compound  symmetry  system  theory  remark  result  measured
W2SSe3  C2/m  sheet, 1 layer  r²SCAN+D3(BJ)  -  cleavage energy E_cl 0.5 J/m2  -
Ti3Co3Ge2Si  P3  -  rev-vdW-DF2  -  DOS within ~0.4 eV of E_F 0.758 states/eV per atom  -
As2 Ba1 Ca2  Cmc2₁, No. 36  (100) face, film 6.9 angstroms in thickness  HSE06@PBE  -  calculated E_gap 0.9 eV  -
Ge1 Si1  P2₁, No. 4  antimony incorporated on the silicon sublattice (Sb(Si)) (site 7 of 8), 1 out of 16  GGA-PBEsol  -  calculated maximum gap around the Fermi energy 0.362 eV; calculated energy of the lowest unoccupied state relative to the highest occupied state 0.000 eV  Si0.5Ge0.5 (alloy, amorphous): optical gap = 1.43 eV (film, hydrogenated a-Si,Ge:H, about 50 at.% Ge, magnetron sputtered, Tauc plot)
As2 Cd1 P2 Sn2 Zn1  P1, No. 1  -  mBJ  -  electron band mass 0.08 m0  -
Al3 As1 N1 P1  P3m1, No. 156  (112̄0) face, film 5.5 angstroms in thickness  WC  -  calculated E_gap 0.7 eV  -
Si3 Sn1  P3m1, No. 156  (112̄0) face, 4.0-Å-thick slab passivated with hydrogen  GGA-PBEsol  -  γ (relative to bulk and molecular H₂) 0.170 J/m2  -
C15 TaCo₂  Fd3̄m, No. 227  -  GGA-PBEsol  -  DOS within ~0.4 eV of E_F 1.450 states/eV per atom; spin polarisation of the electronic states near the Fermi level -12.72 %; largest atomic spin magnetic moment 0.358 μ_B  -
La1 Rb1 Si4  C222₁, No. 20  -  PET-OMat-S (machine-learned potential)  -  enthalpy of formation -0.1 eV/atom  -
SnGe2N4  P21/m  (010) surface, 8.0 Å film  GGA-PBEsol  -  conduction band minimum below the vacuum level 5.6 eV  -
aluminum oxide  R3̄, No. 148  neutral oxygen self-interstitial (Oᵢ), 40-atom supercell, O-rich conditions  GGA-PBEsol  -  E_f 3.1 eV  -
Ag1 Ru1  P6̄m2, No. 187  (112̄0) face, film 5.4 angstroms in thickness  RPBE  -  work function φ 4.4 eV  -
C15 HfW2  Fd-3m  -  r²SCAN  -  cell length a 7.586 Å  a = 7.556 Å (MgCu2 type)
MnNiP  Pnma  (010) surface, 5.2 Å film  GGA-PBE  -  surface energy σ 1.7 J/m2  -
CsCl-type YCu  -  -  GGA-PBEsol  -  DOS within ~0.2 eV of E_F 0.582 states/eV per atom; average Fermi velocity 5.840 10⁵ m/s  -
tetragonal BaNi₂As₂  I4/mmm, No. 139  (101) face, film 11.6 angstroms in thickness  GGA-PBE  doubtful: it includes the strain energy of another functional's geometry  surface energy σ 0.6 J/m2  -
alpha-BaSnP₂O₈  -  silicon incorporated on the phosphorus sublattice (Si(P)), 25% Si-doped  AM05  -  net spin magnetization integrated over the cell 0.981 μ_B; largest atomic spin magnetic moment 0.422 μ_B  -
ilmenite NiTiO3  R-3  Fe substituting for Ni, 12.5% Fe  r²SCAN  not the ground state  net spin magnetization integrated over the cell 18 μ_B; largest atomic spin magnetic moment 3.487 μ_B  -
CdIn2Se4  P-42m  Au substituting for Cd, 1 in 4  GGA-PBEsol  -  cell length a 5.773 Å; cell parameter along the c axis 5.856 Å; mean dopant–neighbour distance over the 4 closest atoms 2.565 Å; atomic volume change ΔΩ/Ω_0 -1.352 %  -
delta-titanium nitride  -  molybdenum incorporated on the titanium sublattice (Mo(Ti)), 1 out of 16  optB88-vdW  -  DOS within ~0.4 eV of E_F 0.435 states/eV per atom  -
antiferrodistortive STO  -  indium incorporated on the titanium sublattice (In(Ti)), 1 out of 8  GGA-PBEsol  doubtful  net spin magnetization integrated over the cell 0.412 μ_B; largest atomic spin magnetic moment 0.024 μ_B  -
Ga1 In2 Sn3  I4̄m2, No. 119  -  GGA-PBE  -  enthalpy of formation 0.1 eV/atom  -
Bi1 Ge1 Sb1 Te4  -  neutral vacancy on the tellurium sublattice (V(Te)) (next to 3 Bi and 3 Ge) in a sheet, relative to the pure elements, supercell of 28 atoms  PET-OMat-S (machine-learned potential)  -  E_f 1.9 eV  -
C4 Nb1 Si3  P3m1, No. 156  gallium incorporated on the silicon sublattice (Ga(Si)) (site 2 of 3), 1 out of 12  r²SCAN  -  substitutional energy 1.2 eV  -